Within PBEsol, orthorhombic CsPO2H2 (space group Pnma) is found to have a calculated Eg of 5.1 eV.
Within r2SCAN, the (001) facet of monoclinic IrBi2 (space group C2/m) (11.7 Å film) is found to have an E_vac − EF of 3.9 eV.
A (101)-oriented film of PtTe (about 14 Å thick) was studied in PBEsol, where its E_vac − EF equals 4.8 eV.
monoclinic Cd2Hg8Se3S5Te2 (space group C2) was studied in Stillinger-Weber (force field), where its transverse sound velocity vt of the polycrystalline aggregate equals 1.675 km s⁻¹ and its θD from elastic constants equals 185.4 K.
A neutral Co interstitial in CaCoF5 (space group C2/c) (28-atom cell) was studied in HSE06 (remark: not the ground state), where its net μ_spin per cell equals 17 μ_B and its maximum local spin moment equals 3.293 μ_B.
Ni substituting for Hf in AlB2-type HfB2 (space group P6/mmm) (1 in 8) was studied in PBEsol+DMFT, where its largest persistent d-electron local moment in the paramagnet equals 0.124 μ_B and its maximum equal-time d-shell moment equals 1.070 μ_B.
Within r2SCAN, a Sn-for-In substitution (site 4 of 6) in monoclinic In6AlSb7 (space group Cm) (1 in 18) is found to have a cell parameter a of 7.982 Å, a b-axis lattice constant of 4.612 Å, a c-axis lattice parameter of 26.46 Å, an average nearest-neighbor distance at the 4-coordinate dopant site of 2.875 Å and a change in average atomic volume of 0.823 %.
orthorhombic SrAg5Se4 (space group Immm) was studied in MVS, where its average DOS within approximately ±0.2 eV of the Fermi level equals 0.485 states/eV per atom.
Within PBEsol, a (11-20)-oriented film of TiMoC (about 8 Å thick) is found to have an average DOS within approximately ±0.2 eV of the Fermi level of 0.853 states/eV per atom.
Within optB88-vdW, a Cd-for-Ga substitution (4-fold site) in tetragonal Sr2ZnGa3Al4 (space group P-4m2) (1 in 12) (remark: doubtful: it includes the strain energy of another functional's geometry) is found to have a substitution energy E_sub of 0.5 eV.
A neutral Al vacancy defect (next to 8 Al, 2 Mo and 2 Ta) in monoclinic TaMoCuAl8 (space group Cm) (33-atom cell) was studied in r2SCAN+SOC (remark: doubtful: the average over energy may be far from the value at the Fermi level itself, and can even change the other way), where its average DOS within approximately ±0.4 eV of the Fermi level equals 0.296 states/eV per atom.
The (100) facet of tetragonal LiMgBN2 (space group I-4m2) (11.3 Å film) was studied in r2SCAN, where its electron affinity χ equals 2.0 eV.